First-principles data

rhombohedral Sr-Ca-Rh-Mg compound Sr₃CaRh₆Mg₂ (space group R3m) by DFT-PBEsol => bulk modulus K 91 GPa
MoAgNi2 (space group I-4m2) by DFT-HSE06 => bulk modulus K 209 GPa
monoclinic Zr₂HfBC (space group C2/c) by PET-OMAD-S (machine-learned potential) => bulk modulus K 127 GPa
tetragonal Li₂K₂SeTe (space group P4mm) by DFT-HSE06 => bulk modulus K 23 GPa
monoclinic GaIn₂Cd₃Sb₃S₃ (space group Cm) by MACE-MPA-0 (machine-learned potential) => bulk modulus K 44 GPa
monoclinic yttrium silver sulfide (YAgS₂) (space group P2/m) by PET-OMat-S+D3(BJ) (machine-learned potential) => bulk modulus K 59 GPa
triclinic CaC₂N₂SeS (space group P1̄) by DFT-PBEsol (remark: doubtful: it relaxed to a cell whose proportions differ from the given one's by over 8%) => bulk modulus K 29 GPa
orthorhombic TaCu₃S₂Te₂ (space group Cmm2) by DFT-r2SCAN => bulk modulus K 38 GPa